Computed values

Q: What does HSE06 give for the (100) surface of Ra₂TeF₂ (space group I4/mmm) (4.4 Å slab)?
A: The valence band maximum below the vacuum level is 3.77 eV.

Q: What does PBEsol give for the (100) surface of In5GaAs2Sb4 (space group C2) (6.7 Å film)?
A: The valence band maximum below the vacuum level is 4.78 eV.

Q: What does HISS give for the (100) surface of CsTl2NbTe4 (space group I-42m) (8.2 Å film)?
A: The valence band maximum below the vacuum level is 5.95 eV.

Q: What does HSE06 give for the (112̄0) surface of AuBa₂N (space group R3̄m) (14.0 Å slab)?
A: The valence band maximum below the vacuum level is 2.99 eV.